First-principles data

Crystal & Space group & System & Method & E$_{form}$ [eV] \\
\hline
As$_{5}$GaIn$_{7}$Sb$_{3}$ & R3m & V$_{\mathrm{Sb}}$ (q = 0) center (site 1 of 3), 48-atom simulation cell, with respect to the elemental phases & PET-OMat-S+D3(BJ) (machine-learned potential) & 1.45 \\